Calculated properties

At the PBEsol level, the band of the Si-O stretch of OH bonded to Si (mixed with the bend of OH bonded to Si; motion of the slab's own bonds; the higher in wavenumber of 2 such; 6 modes per cell) at the reacting site before the step O-HfCl3* + Me2NNH2 → O-HfCl2(NHNMe2)* + HCl (earlier: HfCl4 binds at O-H and loses Cl as HCl) on α-cristobalite SiO2(101) with a single-silanol density of 4.9 nm⁻² (1.6 nm² surface cell) (remark: not checked against measurements) shows an infrared intensity (per cell, field normal to the surface) of 270 km/mol.